Calculated properties

| Formula | Space group | System | Theory | Remark | Electron band mass [m0] |
|---|---|---|---|---|---|
| YbYO4 | Cm, #8 | - | r2SCAN | doubtful | 1.19 |
| alpha-zinc phosphide | P42/nmc, #137 | -1% biaxial strain in the (001) plane | PBEsol | doubtful: the gap is so narrow that the bands may be inverted | 0.16 |
| In2AlP2As | Cm, #8 | - | WC | - | 0.07 |
| C4Se6 | P21/c, #14 | at 2 GPa | r2SCAN+D3(BJ) | doubtful | 1.23 |
| BiCrCl6 | C2 | - | r2SCAN+rVV10 | - | 2.17 |
| Li5HF4 | R-3m | +3% biaxial strain in the (0001) plane | HSE06 | - | 0.72 |
| K2ZrTiO6 | Cm, #8 | - | r2SCAN+rVV10 | - | 1.65 |
| KGaSnS4 | I-4, #82 | - | BEEF-vdW | - | 0.53 |
| Ag2HgSnSe2Te2 | C2, #5 | - | HSE06 | - | 0.05 |
| scheelite yttrium niobate | - | +2% biaxial strain in the (001) plane, other dimensions held | r2SCAN | - | 2.23 |
| SrTaH7 | P21/m | at 6 GPa | PBEsol | doubtful: two programs disagree under PBEsol | 1.51 |
| sulfur | Cmcm, #63 | at 1.5 GPa | r2SCAN+D3(BJ) | doubtful | 0.26 |